Calculated properties

Formula	Case	Functional	Remark	Bulk stress σxx at the same strain (x along the 7.18 Å in-plane cell edge, tension positive) [GPa]	Transverse in-plane stress in an equally strained bulk crystal (⊥ to the cell's 7.18 Å side, tension taken as positive) [GPa]	Magnitude of the in-plane shear stress along the 7.18 Å cell edge in the bulk crystal at the same strain [GPa]	Surface stress f along the 7.18 Å cell axis (f > 0 for tension) [N/m]	Tension-positive surface stress at right angles to the cell's 7.18 Å side [N/m]	Magnitude of the surface stress fxy (x along the 7.18 Å cell edge) [N/m]
freestanding Hf₀.₅Zr₀.₅O₂ membrane with (211) faces and 5 cation layers, derived from the antipolar orthorhombic Pbca polymorph	orientation given for a 10.0 Å × 5.2 Å × 5.1 Å cell, alternating hafnium and zirconium planes, biaxial strain ε = -1.5%, bare surfaces	r2SCAN+rVV10	not checked against measurements	-6.75	-6.89	0.62	4.23	4.19	0.26